{"formula": "Co4 Cu3", "sg": "P3m1", "xc": "r2SCAN", "remark": "doubtful: it includes the strain energy of another functional's geometry", "heat of formation [eV per atom]": 0.07}